First-principles data

TiN(100) (clean surface), reaction RuCp2 → C10H9Ru* + H* (by C-H scission, with the H going to the surface's N; RuCp2 = bis(cyclopentadienyl)ruthenium) at a full inhibitor layer of acetic acid (bound by AcOH → C2H3O2* + ½ H2; 5.6 per nm²), lateral cell area: 1.78 nm²; r²SCAN+rVV10; QTAIM charge of the reacting Ti atom at the transition state: 1.98 e; QTAIM charge of the reacting N atom at the transition state: -1.67 e; QTAIM charge of the reacting C atom at the transition state: -0.17 e; QTAIM charge of the reacting H atom at the transition state: 0.41 e
clean C54-TiSi<sub>2</sub>(001), reaction C4H10O3P* → C4H10O2P* + O* at a full inhibitor layer of butylphosphonic acid (bound by BuPO3H2 → PC4H10O3* + H*; 3.8 per nm²), lateral cell area: 1.57 nm²; r²SCAN+rVV10 (remark: the slab has a lower form); QTAIM charge of the reacting Ti atom at the transition state: 1.44 e; QTAIM charge of the reacting P atom at the transition state: 2.97 e; QTAIM charge of the reacting O atom at the transition state: -1.55 e
amorphous TiO<sub>2</sub> surface bearing 4.1 OH groups per nm², reaction C4H10O3P* + H2O → BuPO3H2 + OH* at a full inhibitor layer of butylphosphonic acid (bound by BuPO3H2 + OH* → PC4H10O3* + H2O; 3.4 per nm²), lateral cell area: 1.46 nm²; r²SCAN+rVV10 (remark: an unconfirmed saddle; one patch of a glass that a learned potential made; the saddle covers only an earlier part of the step; the saddle covers only part of the step; the top comes before the co-reactant splits); QTAIM charge of the reacting Ti atom at the transition state: 2.34 e; QTAIM charge of the reacting H atom at the transition state: 0.57 e